| crystal | symmetry | theory | result |
|---|---|---|---|
| C$_2$H$_6$O$_6$S$_2$Zn | Cc | r2SCAN+rVV10 | distance to the next valence band 0.00 eV |
| Ba2ErPuO6 | C2/m, #12 | r2SCAN | sizes of spin moments without 4f moments (with spin-orbit coupling, Pu) 2.65 μB |
| Ce$_2$CuIr$_3$ | R$\bar{3}$m | r2SCAN | mean Bader charge (Ce) 1.38 e; mean Bader charge (Ir) -0.92 e; mean Bader charge (Cu) 0.00 e |
| Ni$_7$Y$_2$Zn$_3$ | P2/m | r2SCAN | states at the Fermi level 0.54 per eV per atom |